compound, space group, case, measured, functional, result
tungsten ditelluride (WTe2), -, "nanosheet, biaxial strain ε_∥ = -0.75%", -, HSE06, calculated widest gap near the Fermi level 1.646 eV; calculated gap between filled and empty levels 1.646 eV
yttrium niobate (YNbO4), P2/c, "neutral Nb vacancy, 24-atom host supercell", undoped YNbO4 (C2/c): optical gap = 4.3 eV (luminescence excitation spectrum), PBE, calculated widest gap near the Fermi level 2.097 eV; calculated gap between filled and empty levels 0.000 eV
ordered ZnS0.5Se0.5, P3m1, "neutral Se vacancy (site 2 of 3), 36-atom host supercell", -, HSE06@PBE, calculated widest gap near the Fermi level 2.607 eV; calculated gap between filled and empty levels 2.607 eV
ZrP2O7, Pa-3, "Cl substituting for O (next to 2 P), 1 in 28", -, HSE06@PBE, calculated widest gap near the Fermi level 3.651 eV; calculated gap between filled and empty levels 1.688 eV; net spin moment of the cell 1 μB; largest spin moment on one atom 0.226 μB
ordered Sn0.75Ge0.25O2, Cmmm, "neutral Sn vacancy (site 1 of 2), 48-atom host supercell", -, HSEsol, calculated widest gap near the Fermi level 1.645 eV; calculated gap between filled and empty levels 0.000 eV; net spin moment of the cell 4 μB; largest spin moment on one atom 0.554 μB
silicon (Si), R-3m, "neutral O in an interstitial position, (111)-oriented, in-plane biaxial strain of -2%, supercell size 32 atoms", "undoped Si (phase not stated): band gap = 1.1 eV (indirect, bulk)", LDA, calculated widest gap near the Fermi level 0.478 eV; calculated gap between filled and empty levels 0.478 eV
potassium tetrabromoplatinate(II) (K2PtBr4), P4/mmm, "neutral Pt vacancy, 28-atom supercell, +2.4% in-plane biaxial strain, (001)-oriented in the ordered crystal's frame", -, PBE, calculated widest gap near the Fermi level 1.465 eV; calculated gap between filled and empty levels 0.000 eV
GeSi6, P1, "Sn substituting for Ge (site 1 of 2), 1 in 4", -, HSE06, calculated widest gap near the Fermi level 1.107 eV; calculated gap between filled and empty levels 1.107 eV
α-LiSiNO, -, "neutral Li antisite on the Si site, 32-atom host supercell", -, HSE06@PBE, calculated widest gap near the Fermi level 4.863 eV; calculated gap between filled and empty levels 1.120 eV; net spin moment of the cell 3 μB; largest spin moment on one atom 0.376 μB
macedonite (lead titanate), -, -, -, PBE, calculated widest gap near the Fermi level 1.614 eV; calculated gap between filled and empty levels 1.614 eV
BST50 (BaSrTi2O6), P4mm, -, "Ba0.5Sr0.5TiO3 (alloy, Pm-3m): optical gap = 3.2 eV (film, spin-coated at 8000 rpm on Si, annealed at 850 C, Tauc plot from reflectance)", PBE, calculated widest gap near the Fermi level 1.857 eV; calculated gap between filled and empty levels 1.857 eV
ZrO2, Pca21, "neutral O vacancy (3-fold site), 24-atom cell", undoped ZrO2 (phase not stated): band gap = 5.8 eV, PBEsol, calculated widest gap near the Fermi level 2.666 eV; calculated gap between filled and empty levels 0.834 eV
PbSO3, P21/m, "neutral O vacancy (site 1 of 2), 40-atom cell", -, PBE0@PBE, calculated widest gap near the Fermi level 4.033 eV; calculated gap between filled and empty levels 4.033 eV
hexagonal cadmium sulfide, -, "Cd-site In, substitution level 1/18", undoped CdS (P63mc): band gap = 2.4 eV (295 K), PBEsol, calculated widest gap near the Fermi level 0.963 eV; calculated gap between filled and empty levels 0.000 eV
Ta2O5, Pmmn, "F substituting for O (site 3 of 3), 10% F", undoped Ta2O5 (phase not stated): band gap = 4.0 eV (approximate), PBE, calculated widest gap near the Fermi level 2.283 eV; calculated gap between filled and empty levels 0.000 eV
barium carbonate (BaCO3), C2/m, "C-site B, 16.7% B substitution", -, PBE0@PBE, calculated widest gap near the Fermi level 5.071 eV; calculated gap between filled and empty levels 1.432 eV
cubic BaTiO3, Pm-3m, -, "band gap = 3.41 eV (thermal gap from high-temperature equilibrium conductivity (above 600 C), conductivity minimum vs PO2)", PW91, calculated widest gap near the Fermi level 1.769 eV; calculated gap between filled and empty levels 1.769 eV
orthorhombic tridymite (silica), C2221, "neutral Si vacancy, 36-atom host supercell", undoped SiO2 (phase not stated): band gap = 9.0 eV (indirect), PBE, calculated widest gap near the Fermi level 2.257 eV; calculated gap between filled and empty levels 0.700 eV
Si4O7N, P1, middle one of the dopant pairs, -, PBE+D3(BJ), calculated widest gap near the Fermi level 5.011 eV; calculated gap between filled and empty levels 0.927 eV
InGaSc2N4, P3m1, "Ga-site Sn, substitution level 1/4", -, SCAN, calculated widest gap near the Fermi level 1.455 eV; calculated gap between filled and empty levels 0.000 eV
ordered Ga0.8Al0.2Sb, Cm, "Sb-site P (site 1 of 5), substitution level 1/15", "Ga0.8Al0.2Sb (alloy, F-43m): band gap = 0.94 eV (300 K, cast ingot, p-type 8.6e17 to 2.8e18 cm-3, optical)", r2SCAN, calculated widest gap near the Fermi level 0.689 eV; calculated gap between filled and empty levels 0.689 eV
Al3SbP2, Cc, "neutral Sb vacancy, 36-atom host supercell", -, HSEsol, calculated widest gap near the Fermi level 1.251 eV; calculated gap between filled and empty levels 0.000 eV
LaYAl2O6, Imm2, "neutral Y vacancy, 40-atom host supercell", -, LAK, calculated widest gap near the Fermi level 4.747 eV; calculated gap between filled and empty levels 0.000 eV
sodium peroxide (NaO), P31m, "O-site F (site 1 of 2), substitution level 1/18", -, B3LYP, calculated widest gap near the Fermi level 2.245 eV; calculated gap between filled and empty levels 2.147 eV; net spin moment of the cell 1 μB; largest spin moment on one atom 0.732 μB